Simulation summary

Rb2AgCoCl6 [Fm-3m], S atom occupying a Cl lattice site (S_{Cl}), 1 in 24 | r²SCAN (remark: doubtful: the run may have ended in a false, metastable or unconverged electronic or spin state) | net μ_spin per cell: 9 Bohr magnetons | largest atomic spin magnetic moment: 2.294 Bohr magnetons
MoB [Pnma] | optB88-vdW (remark: doubtful: it includes the strain energy of another functional's geometry) | formation energy: -0.42 eV per atom [lab value: MoB (phase not stated): formation enthalpy = -88 kJ/mol]
hexagonal TiB2 | LDA (VWN) | density of states within about 0.4 eV of the Fermi energy: 0.143 states/eV per atom
tetragonal perovskite PbTiO3, Li atom occupying a Ti lattice site (Li_{Ti}), 1 in 6 | SCAN+rVV10 (remark: doubtful: it includes the strain energy of another functional's geometry) | substitution energy: 8.59 eV
KRbAg2O4 [Amm2] | PBEsol | average high-frequency dielectric constant: 3.967 | static refractive index n(0) averaged over directions: 1.992
TaNb3Mn2Ru6 [I4mm] | PBEsol | formation energy: -0.17 eV per atom
high-pressure clinoenstatite (MgSiO3), Fe atom occupying a Si lattice site (Fe_{Si}), 8.33% Fe | PBEsol0 | calculated maximum bandgap in the neighbourhood of the Fermi energy: 3.038 eV | calculated energy of the lowest unoccupied state relative to the highest occupied state: 3.038 eV | net μ_spin per cell: 4 Bohr magnetons | largest atomic spin magnetic moment: 3.385 Bohr magnetons [lab value: undoped MgSiO3 (enstatite, Pbca): band gap = 8.8 eV (300 K, normal-incidence specular reflectance)]
Ca2MgNi4Sb3 [P-4m2] | HSE06 | density of states within about 0.4 eV of the Fermi energy: 0.358 states/eV per atom
ZrNb2MoN4(11-20) surface [P3m1], 4.5 Å film | r²SCAN | vacuum work function: 3.84 eV
In4Ga3P2As5 [R3m], neutral P self-interstitial (P_{i}), 42-atom cell, from the pure elements | SCAN+rVV10 (remark: doubtful: it includes the strain energy of another functional's geometry) | defect formation enthalpy ΔH_f: 1.93 eV
Na2CdSnCl6 [R3] | HSE06 | calculated maximum bandgap in the neighbourhood of the Fermi energy: 3.693 eV | calculated energy of the lowest unoccupied state relative to the highest occupied state: 3.693 eV
Ga2SiS [I-42d] | PBEsol (remark: doubtful) | electron effective mass m*: 0.10 m_e